Simulation summary

Task: estimate the DFT (r2SCAN) result for neutral antisite In on the Au sublattice (next to 2 Au, 2 In and 4 Sb) in InAu2Sb (No. 6) (32-atom simulation cell, with respect to the elemental phases).
Answer: E_form 0.17 eV

Q: What does DFT (r2SCAN) give for Hf substituting for Ti in ZrTiTa2N4 (No. 25) (1/4 substitution)?
A: The lattice parameter a is 3.013 Å, the b is 5.471 Å, the unit-cell edge length c is 5.248 Å, the average distance from the impurity site to the 6 nearest atoms is 2.244 Å and the relative change in volume per atom is 1.109 %.